Calculated properties

* silicon (Si) (Fd-3m), ordered alloy formed by replacing 1 out of every 16 Si atoms with Te, cell formula Si15Te, SG R3m, charge 0, tensile axis [111], other σ_ij = 0: r2SCAN (remark: the cell distorts with no load, and only one orientation of that was followed; a metastable form, as the cell has a lower one with no load) strain energy (at 1% tensile strain) 1.0 meV/atom, strain energy (at 2.5% tensile strain) 6.0 meV/atom, strain energy (at 5% tensile strain) 23.7 meV/atom, strain energy (at 7.5% tensile strain) 52.1 meV/atom, strain energy (at 10% tensile strain) 89.5 meV/atom, strain energy (at 12.5% tensile strain) 134.0 meV/atom
* gaseous WCl5(NHtBu), name: (tert-butylamido)pentachlorotungsten: ωB97M-V without VV10//ωB97X-D3(BJ) (remark: not checked against measurements) mean static electronic polarizability 27.9 Å³
* heavily Pb-doped Si3Ge (P-4m2) with 2.08% substitution on the Si sublattice (7.5×10²⁰ cm⁻³), ordered-alloy crystal, periodically repeated neutral dopant, C2v site next to 2 Si and 2 Ge, fixed undoped r2SCAN cell, no spin–orbit coupling: LAK on r²SCAN geometries (remark: not checked against measurements; another form is close in energy, and other methods may prefer it) energy of the conduction valley at 0.33 of the way from Γ to Z relative to the band edge (undoped host) 0.156 eV, change on doping in the energy of the conduction valley at 0.33 of the way from Γ to Z relative to the band edge -0.012 eV
* amorphous In-Ga-Zn oxide (In:Ga:Zn = 2:1:2), H atom (neighbours Ga at 1.56 Å (which has 4 O), Ga at 1.86 Å (4 O); nearest O at 2.24 and 2.51 Å) at an O vacancy with one H 2.9 Å away (charge -1; as H on metal; the missing O was bonded to 2 Ga and 1 Zn; the metals nearest to the vacant site are In at 2.1 Å, In at 2.1 Å, Zn at 2.2 Å, Zn at 3.3 Å and Ga at 3.4 Å): LAK on r²SCAN geometries (remark: such values missed their lab check, which had only other elements; a learned potential made the glass; it may ionize in a larger cell; metals trap two of the electrons, and in HSE06 such forms are almost never as stable as charge +1; includes a lasting rearrangement of the glass) quadrupole coupling C_Q of ²H 0.087 MHz, field-gradient asymmetry η 0.24
* LaCl3(10-10) slab, reaction La(NH2)* + Cl* + NH3(g) → La(NH2)2* + HCl(g) at a top La atom (originally bonded to 8 Cl), periodic surface cell, 1.96 nm² in area: HSE06-D3(BJ)//r²SCAN+rVV10 (remark: not checked against measurements) reaction energy of the ligand's uptake 1.36 eV
* diffusion of the interstitial B along the Σ5 (310)[001] symmetric tilt grain boundary in fluorite CoSi2: RPBE (remark: not checked against measurements; a path might leave an antisite behind; the defect's lowest form includes an antisite, and might come apart; some host atoms leave their sites in the lowest form) migration barrier in the easiest direction minus the bulk's -0.58 eV, migration barrier in the easiest direction minus the bulk's, plus the segregation energy -1.61 eV
* amorphous Ga-Zn oxide (Ga:Zn = 1:1), Zn atom (bonded to 4 O at 1.88 to 2.28 Å), defect-free, quenched sample 4: HSE06 on r²SCAN geometries (remark: such values missed their lab check; a learned potential made the glass) quadrupole coupling C_Q of ⁶⁷Zn 36.0 MHz
* a free-standing (110) film of 2 cation layers cut from rutile (P42/mnm) SnO2, bare: r²SCAN+rVV10 (remark: not checked against measurements) surface stress along the cell's 3.20 Å edge (positive if tensile) 3.61 N/m, surface stress perpendicular to the cell's 3.20 Å edge (positive if tensile) 0.04 N/m, magnitude of the shear surface stress along the cell's 3.20 Å edge 0.00 N/m